DFT results

compound; symmetry; case; method; remark; result
Ca3Hg3As2P; No. 174; -; DFT-PBE; -; formation energy per atom -0.6 eV per atom
TaVSe5; No. 107; -; PBEsol+U; -; "density of electronic states g(E) within roughly 0.2 eV on either side of the Fermi level 0.492 states/eV per atom; spin polarisation near the Fermi level 52.92 %; largest local spin magnetic moment μ_spin 1.518 μ_B"
RuNiGeSi; No. 11; +3% biaxial strain in the (010) plane; DFT-PBE; -; "largest Ge–ligand distance in the first coordination shell 3.004 angstrom; strain perpendicular to the (010) plane -2.978 %"
rutile germanium dioxide; No. 136; +1.5% uniaxial strain along [001]; DFT (LDA); -; "strain energy per atom 2.681 meV atom⁻¹; axial stress under uniaxial loading (tensile positive) 6.274 GPa"
zirconium disulfide; -; ultrathin sheet; DFT (LDA); without LO-TO splitting; highest phonon wavenumber at q = 0 (without LO–TO splitting) 345 cm⁻¹
ZnNTe3; No. 12; -; PBE+D3(BJ); -; cell volume per atom 24 Å³/atom
Cd5S2Se2Te; Imm2; -; GLLB-SC; -; me* 0.11 mₑ
Co3NiSi8; No. 221; at 16 GPa; SevenNet-0 (machine-learned potential); -; cell volume per atom 12 Å³/atom
zinc-blende InSb; F-43m; +0.5% uniaxial strain along [111]; DFT-r2SCAN; -; "strain energy per atom 0.179 meV atom⁻¹; axial stress under uniaxial loading (tensile positive) 0.329 GPa"
ordered Sn0.5Si0.5O2; No. 113; -; SevenNet-0 (machine-learned potential); -; cell volume per atom 10 Å³/atom
TiSi2O6; No. 5; -; DFT-PBE; doubtful; me* 4.66 mₑ
YHf2Zr; Pmm2; +3.6% uniaxial strain along [001], other dimensions held; DFT-PBEsol; -; "density of electronic states g(E) within roughly 0.2 eV on either side of the Fermi level 0.894 states/eV per atom; Fermi velocity averaged over the Fermi surface 2.717 10⁵ m/s; strain energy per atom 13.11 meV atom⁻¹; axial stress under uniaxial loading (tensile positive) 4.621 GPa"